DFT results

Q: What does PBEsol give for decohesion at a (0001) layer of cadmium atoms substituting for cobalt in hexagonal Co [#194] (4.78 Cd atoms/nm² (1 per 4 primitive surface cells), charge-neutral supercell, cleaved between atomic layers 1.98 Å apart) (remark: not checked against measurements)?
A: The change in the work of rigid separation from the pure host value, per cadmium atom is -1.14 eV, the maximum traction under rigid separation is 30.8 GPa and the change in peak cohesive stress (σ_max − σ_max,pure)/σ_max,pure is -15.1 %.

Q: What does HSE06 give for an Os_Si center in 4H-SiC [#186] (at the k site of the Si sublattice, magnetization 1 μB (charge state +1) and 0 μB (charge state 0), metastable geometry in charge state 0) (remark: such values missed their lab check)?
A: The Franck–Condon relaxation energy in charge state +1 after a vertical transition from charge state 0 is 0.24 eV, the Huang–Rhys factor in charge state +1, starting from the geometry of charge state 0 is 3.1, the effective mode energy in charge state +1, one-dimensional +1/0 configuration coordinate is 66 meV, the Franck–Condon relaxation energy in charge state 0 after a vertical transition from charge state +1 is 0.24 eV, the Huang–Rhys factor in charge state 0, starting from the geometry of charge state +1 is 3.1 and the effective mode energy in charge state 0, one-dimensional +1/0 configuration coordinate is 66 meV.